An O atom (bonded to 1 In and 2 Zn; 2.43 Å from the defect) at interstitial H (charge -1; as a hydroxyl; nearest metals Zn at 2.5 Å, Zn at 2.5 Å, Zn at 2.7 Å, Zn at 3.2 Å and Zn at 3.6 Å) in low-density amorphous structure of InGaZnO$_{4}$ at 5.53 grams per cubic centimetre was studied in LAK on r2SCAN geometries (remark: such values missed their lab check; a learned potential made the glass; it may ionize in a larger cell; metals trap two of the electrons, and in HSE06 such forms are almost never as stable as charge +1; includes a lasting rearrangement of the glass), where its oxygen-17 quadrupolar coupling C_Q equals 4.58 MHz.